Formula; Symmetry; Functional; Result
KGe3TaO9; P-6c2; DFT (r2SCAN); "average on-site force constant of K 20 N/m; average on-site force constant of Ge 603 N/m; average on-site force constant of Ta 530 N/m; average on-site force constant of O 285 N/m"
rhombohedral Ag3AuO2; #166; DFT (r2SCAN); "average on-site force constant of Ag 120 N/m; average on-site force constant of Au 203 N/m; average on-site force constant of O 225 N/m"
ethylene glycol (C2H6O2); -; r2SCAN+rVV10; "average on-site force constant of C 817 N/m; average on-site force constant of H 235 N/m; average on-site force constant of O 489 N/m"
Ca3Ga2Si3O12; Ia-3d; DFT (r2SCAN); "average on-site force constant of Ca 164 N/m; average on-site force constant of Ga 266 N/m; average on-site force constant of Si 686 N/m; average on-site force constant of O 286 N/m"
MgScInS4; Imma; DFT (r2SCAN); "average on-site force constant of Mg 83 N/m; average on-site force constant of Sc 134 N/m; average on-site force constant of In 151 N/m; average on-site force constant of S 121 N/m"
monoclinic Mg3SnTe4; #13; r2SCAN+rVV10; "average on-site force constant of Mg 42 N/m; average on-site force constant of Sn 59 N/m; average on-site force constant of Te 66 N/m"
monoclinic SrSnV2O8; #15; DFT (r2SCAN); "average on-site force constant of Sr 86 N/m; average on-site force constant of Sn 414 N/m; average on-site force constant of V 815 N/m; average on-site force constant of O 255 N/m"
tetragonal MgHg2CdSe4; #121; r2SCAN+rVV10; "average on-site force constant of Mg 96 N/m; average on-site force constant of Hg 68 N/m; average on-site force constant of Cd 88 N/m; average on-site force constant of Se 113 N/m"
monoclinic FeNbTe3; #11; r2SCAN+rVV10; "average on-site force constant of Fe 132 N/m; average on-site force constant of Nb 163 N/m; average on-site force constant of Te 116 N/m"
monoclinic LiBa2ReN4; #11; DFT (r2SCAN); "average on-site force constant of Li 79 N/m; average on-site force constant of Ba 95 N/m; average on-site force constant of Re 941 N/m; average on-site force constant of N 248 N/m"
La2Hf2O5Se2; I4/mmm; DFT (r2SCAN); "average on-site force constant of La 166 N/m; average on-site force constant of Hf 380 N/m; average on-site force constant of O 183 N/m; average on-site force constant of Se 108 N/m"
Mg4FeO5; P-1; r2SCAN+U; "average on-site force constant of Mg 183 N/m; average on-site force constant of Fe 182 N/m; average on-site force constant of O 187 N/m"
NiPS; P213; DFT (r2SCAN); "average on-site force constant of Ni 159 N/m; average on-site force constant of P 179 N/m; average on-site force constant of S 166 N/m"
tetragonal Hf2ZrNi4Bi4; #121; DFT (r2SCAN); "average on-site force constant of Hf 172 N/m; average on-site force constant of Zr 172 N/m; average on-site force constant of Ni 135 N/m; average on-site force constant of Bi 159 N/m"
tetragonal AgScCr2O8; #119; DFT (r2SCAN); "average on-site force constant of Ag 93 N/m; average on-site force constant of Sc 128 N/m; average on-site force constant of Cr 916 N/m; average on-site force constant of O 247 N/m"
rhombohedral ErAu3Al7; #167; DFT (r2SCAN); "average on-site force constant of Er 90 N/m; average on-site force constant of Au 154 N/m; average on-site force constant of Al 114 N/m"
monoclinic Sn5S6; #12; r2SCAN+rVV10; "average on-site force constant of Sn 68 N/m; average on-site force constant of S 53 N/m"
Al2SeO6; Pnnm; DFT (r2SCAN); "average on-site force constant of Al 314 N/m; average on-site force constant of Se 772 N/m; average on-site force constant of O 305 N/m"
triclinic LaO2; #2; DFT (r2SCAN); "average on-site force constant of La 195 N/m; average on-site force constant of O 162 N/m"
trigonal Pb3Zn3(TeO6)(PO4)2; #150; DFT (r2SCAN); "average on-site force constant of Pb 95 N/m; average on-site force constant of Zn 182 N/m; average on-site force constant of P 960 N/m; average on-site force constant of Te 753 N/m; average on-site force constant of O 278 N/m"
RbBe2P3O10; C2/c; DFT (r2SCAN); "average on-site force constant of Rb 27 N/m; average on-site force constant of Be 255 N/m; average on-site force constant of P 1072 N/m; average on-site force constant of O 404 N/m"
orthorhombic Li2BeCl4; #62; DFT (r2SCAN); "average on-site force constant of Li 24 N/m; average on-site force constant of Be 142 N/m; average on-site force constant of Cl 80 N/m"
monoclinic NaDyNiWO6; #4; r2SCAN+U; "average on-site force constant of Na 58 N/m; average on-site force constant of Dy 230 N/m; average on-site force constant of Ni 185 N/m; average on-site force constant of W 704 N/m; average on-site force constant of O 228 N/m"
orthorhombic Rb2SnO2; #19; DFT (r2SCAN); "average on-site force constant of Rb 37 N/m; average on-site force constant of Sn 261 N/m; average on-site force constant of O 131 N/m"